Computed values

α-strontium metasilicate, Ag_Sr center (site 2 of 2), substituted fraction x = 1/6 | DD-RSH-CAM | calculated gap between filled and empty levels: 5.369 eV | net spin moment of the cell: 1 μB | largest spin moment on one atom: 0.654 μB
Ca4S5Sr(100) surface [C2/m], 17.5 Å thick film | PET-MAD-S 1.6 (machine-learned potential) | surface energy: 1.32 J/m²
CdI2-type hafnium(IV) sulfide | DSH | calculated widest gap near the Fermi level: 2.038 eV | calculated gap between filled and empty levels: 2.038 eV; vs experiment: band gap = 1.96 eV
TaMo3C4 [Pm-3m] | PBEsol | density of states within about 0.4 eV of the Fermi level: 0.535 states/eV per atom
As2Ga3In2Sb3(010) surface [Imm2], 8.6 Å thick film | PBEsol | electron affinity: 4.15 eV
MgSr5, (10-10) thin film, thickness ≈ 12 Å, indexed as {11-20} in the underlying hexagonal cell, Ba substituted for the outermost Sr | v2-sregTM | work function: 2.51 eV
AlSc3Zn8 [R3m], Si_Al center, substituted fraction x = 1/4 | HSE06 | density of states within about 0.4 eV of the Fermi level: 0.446 states/eV per atom
wolframite-type ScTaO4 [P2/c], Sn substituting for Sc, 1 in 4 | HSE06 | calculated widest gap near the Fermi level: 4.203 eV | calculated gap between filled and empty levels: 0.000 eV
InNaP [C2/m], Ge_P center, substituted fraction x = 1/12 | BLYP+D3 (remark: doubtful: it includes the strain energy of another functional's geometry) | substitution energy: 1.16 eV
CoNiInSb [Pmma], neutral In vacancy, 32-atom cell, from the pure elements | PBEsol | formation energy: 2.67 eV
IrK2O4(001) surface [C2/m], 17.4 Å thick film | HSE06 | magnetic moment: 0.14 μB per atom
Ni2SnTi2(100) surface [P42/mnm], 6.7 Å thick film | PBEsol | density of states within about 0.2 eV of the Fermi level: 0.890 states/eV per atom